formula, symmetry, system, method, remark, ⁹¹Zr anisotropic hyperfine coupling constant b (A∥ = a + 2b) [MHz]
monoclinic ZrO₂, P2₁/c, "Cl_{O}-Ca_{Zr} pair, charge 0, spin 1/2, on the O site with 3 Zr at a mean 2.09 Å, about C1 symmetry, nucleus: Zr with 6 O at 2.06 to 2.19 Å and 1 Cl at 2.48 Å, 4.42 Å from the atom with the most spin", r2SCAN on HSE06 geometries, this charge is never the stable one; the isotropic part lacks core polarization; in a test radical the isotropic part was over 25% off the all-electron value, -0.74
ordered Hf₀.₅Zr₀.₅O₂, Pc, "Hᵢ-W_{Hf} pair, polar orthorhombic phase, Hf and Zr in alternate (001) planes, charge -1, spin 1, about C1 symmetry, nucleus: Zr with 7 O at 2.04 to 2.26 Å, 3.41 Å from the atom with the most spin", PBEsol on HSE06 geometries, hardly checked against measurements for such a metal; the isotropic part lacks core polarization, -0.43